Computed values

Compound, Symmetry, Method, Calculated band gap [eV]
PbCuScS3, "Cmcm, No. 63", DD-r2SCANH with spin-orbit coupling, 1.69
GaGeS, R-3m, HSE06 hybrid DFT, 0.78
CsLiTe, "P-6m2, No. 187", HSE06 hybrid DFT, 2.72
SrMgSbH, "P3m1, No. 156", DD-r2SCANH with spin-orbit coupling, 2.40
RbSiH3, R3m, GW (G0W0 from r2SCAN), 5.02
Tl3SrCl5, "Cm, No. 8", HSE06 hybrid DFT, 3.88
PtP2O7, "P2_1/c, No. 14", r2SCAN meta-GGA, 1.99
SiB2N3, Imm2, GW (G0W0 from r2SCAN), 5.00
NaAlSe2, I4/mcm, DD-RSH-CAM with spin-orbit coupling, 3.96
TlAlS2, "I-4m2, No. 119", HSE06 hybrid DFT, 2.24
RbTiF5, "Pmmn, No. 59", HSE06 hybrid DFT, 6.27
Cs2TlBiI6, "R-3, No. 148", r2SCAN+rVV10, 1.89